DFT results

PdNi2Ta in P21/m, No. 11 by r²SCAN => E_form -0.32 eV per atom
Sn2Co3 in Pnma, No. 62 by r²SCAN => E_form 0.10 eV per atom; vs experimental value: Sn2Co3 (NiAs type, P63/mmc): formation enthalpy -56.4 kJ/mol (298 K)
Ag2Cd2P3S9 in C2/m by HSE06 => E_form -0.42 eV per atom
alpha-eucryptite (AlLiSiO4) in R3, No. 146 by r²SCAN => E_form -3.05 eV per atom; vs experimental value: AlLiSiO4 (phase not stated): formation enthalpy -2124.2 kJ/mol (298 K)
InCo2Dy in Pmma, No. 51 by r²SCAN => E_form -0.31 eV per atom
Sn2ZnSe5 in P-1, No. 2 by r2SCAN+rVV10 => E_form -0.48 eV per atom
NdBN3H3 in P63/m, No. 176 by r²SCAN => E_form -0.91 eV per atom
KTh2(PO4)3 in C2/c by r²SCAN => E_form -3.14 eV per atom
Nb3LiO8 in P-421m, No. 113 by r²SCAN => E_form -2.85 eV per atom
InBiTeO6 in P312, No. 149 by r²SCAN => E_form -1.39 eV per atom
RaZn3Se4 in P3121 by r2SCAN+rVV10 => E_form -1.15 eV per atom
La3AlTe6 in Cmc21 by r²SCAN => E_form -1.54 eV per atom
FeMnAs2 in P21/m, No. 11, no spin by r²SCAN => E_form 0.07 eV per atom
Ti4SiB7 in Pmmm, No. 47 by r²SCAN => E_form -1.01 eV per atom
VO(AsO4) in P4/nmm by r2SCAN+rVV10 => E_form -1.87 eV per atom
AcBa2SF5 in P4/nmm, No. 129 by SCAN => E_form -3.96 eV per atom
W2Ti3Si3 in P63/mcm, No. 193 by r²SCAN => E_form -0.59 eV per atom
ordered PbSe0.25S0.75 in Pm-3m, No. 221 by r2SCAN+rVV10 => E_form -0.66 eV per atom
W2TaTi2C5 in R-3m, No. 166 by r²SCAN => E_form -0.44 eV per atom
Co4MgY in F-43m, No. 216 by r²SCAN => E_form -0.07 eV per atom
Ni3Sn2Ir4Te6 in P-3m1 by r2SCAN+rVV10 => E_form -0.19 eV per atom
LiZr3Zn4 in Im-3m by r²SCAN => E_form -0.23 eV per atom
WMnCa2O6 in P21/c, No. 14 by r2SCAN+U => E_form -2.79 eV per atom
Zr12MgCaO26 in R-3, No. 148 by r2SCAN+rVV10 => E_form -3.70 eV per atom
ordered Mg0.75Cd0.25Te in P-43m, No. 215 by r2SCAN+rVV10 => E_form -0.90 eV per atom
ordered CdSnAs1.5P0.5 in C2, No. 5 by r2SCAN+rVV10 => E_form -0.17 eV per atom
NaGdCd10O8S4 in P1 by HSEsol => E_form -1.14 eV per atom
NiScB3 in Cmcm, No. 63 by r²SCAN => E_form -0.60 eV per atom
Bi15SbO8F32 in P1, No. 1 by r2SCAN+rVV10 => E_form -2.39 eV per atom
Mg6SeS5 in C2/m, No. 12 by r²SCAN => E_form -1.63 eV per atom
FeUAs in Pnma, No. 62 by r²SCAN => E_form -0.57 eV per atom
W17Ta5GeSb in P4mm, No. 99 by r²SCAN => E_form 0.07 eV per atom